Task: estimate the DFT (r2SCAN) result for YRh3Sn2 (P6/mmm).
Answer: crystal density 9.09 g/cm^3, decomposition energy (negative if stable) 89 meV/atom, cohesive energy (E_coh) 5.13 eV/atom and density of states at the Fermi level 0.38 per eV per atom

Q: What does DFT (r2SCAN) give for Th3Ni (#63) (spin-restricted)?
A: The crystal density is 11.64 g/cm^3, the cohesive energy (E_coh) is 5.84 eV/atom and the density of states at the Fermi level is 0.971 per eV per atom.